HSE06 hybrid DFT run on cubic Al₃As₄In (P4̄3m, cubic), Cu incorporated on the In sublattice (Cu_In), atomically ordered alloy finished: distance from the Cu atom to its nearest neighbour, As (charge 0) = 2.39 Å, displacement of the Cu atom from the lattice site (charge 0) = 0.08 Å, distance from the Cu atom to its nearest neighbour, As (charge -1) = 2.41 Å, displacement of the Cu atom from the lattice site (charge -1) = 0.01 Å, distance from the Cu atom to its nearest neighbour, As (charge -2) = 2.40 Å, displacement of the Cu atom from the lattice site (charge -2) = 0.00 Å